Calculated properties

| formula | space group | system | functional | result | experiment |
|---|---|---|---|---|---|
| Al2Tl2Cd2Ti9C5 | P3m1, No. 156 | - | r2SCAN+rVV10 | net moment 0.0 μB per atom | - |
| Ti3MgC2N2 | R-3m, No. 166 | - | r2SCAN | volume 10 Å³ per atom | - |
| α-alumina | - | - | PBE0 | computed least direct gap 8.90 eV; density 4.00 g/cm³; energy above competing phases -347 meV/atom | band gap 8.8 eV (α (sapphire)), density 3.9 g/cm³ (Dupont fibre) |
| CeGeO4 | I41/amd | - | r2SCAN | net moment 0.0 μB per atom | - |
| Pb2AlNbO6 | Fm-3m | - | HSE06 | computed band gap 3.6 eV | - |
| ZnBa3O4 | R-3c, No. 167 | - | r2SCAN, of the electrons alone, at long wavelengths | birefringence 0.037; refractive index 1.994 | - |
| geikielite (MgTiO3) | R-3 | - | DD-r2SCANH | excess of the least direct gap over the band gap by DD-r2SCANH 0.02 eV | - |
| Re5W3Zr4(01-18) surface | R-3m, No. 166 | - | r2SCAN | surface energy 3.0 J/m² | - |
| TaLiO2(010) surface | Cm, No. 8 | - | r2SCAN | surface energy 1.6 J/m² | - |
| NiLa6Ca6Ge11 | P21/m, No. 11 | - | r2SCAN | shear modulus 33 GPa; Young's modulus 82 GPa | - |
| ReCaB4(010) surface | Pbam, No. 55 | - | r2SCAN | surface energy 2.5 J/m² | - |
| Mg4Fe7CrS8O32F8 | P-1, No. 2 | - | r2SCAN+U | net moment 0.0 μB per atom | - |
| ZnYAsO | P4/nmm, No. 129 | H_i | r2SCAN, against HSE06's band edges | defect's donor level, below the conduction-band bottom 1.15 eV; defect's acceptor level, above the valence-band top 0.64 eV; defect's deepest level, from the nearer band edge 0.64 eV; formation energy of interstitial H⁺ at the valence-band top 1.42 eV | - |
| Ti3Hf6Sc3AsTe23 | P3, No. 143 | - | r2SCAN | shear modulus 15 GPa; Young's modulus 36 GPa | - |
| Pd3CaO4 | Cmmm, No. 65 | - | r2SCANh | energy of formation -1.3 eV per atom | - |
| SnGaW | P4/nmm, No. 129 | - | r2SCAN | energy of formation 0.3 eV per atom | - |
| PdCa2O3 | Immm, No. 71 | - | HSE06 | computed band gap 2.0 eV | - |
| WBe3N4 | P-43m, No. 215 | - | r2SCAN+rVV10 | volume 9 Å³ per atom | - |
| W4V2O17 | C2/m, No. 12 | - | r2SCAN | shear modulus 28 GPa; Young's modulus 70 GPa | - |
| IrReSi2 | Fm-3m, No. 225 | - | r2SCAN | net moment 0.0 μB per atom | - |
| Hf5Ge2Si3O20 | I41/amd, No. 141 | - | r2SCAN | net moment 0.0 μB per atom | - |
| TcBe8Hg30MgSe40 | P1, No. 1 | - | r2SCAN+rVV10 | energy of formation -0.4 eV per atom | - |
| InCuTeS | Cc, No. 9 | - | r2SCAN+rVV10 | energy of formation -0.5 eV per atom | - |
| NiCaSi2 | Cmcm, No. 63 | - | r2SCAN | shear modulus 59 GPa; Young's modulus 148 GPa | - |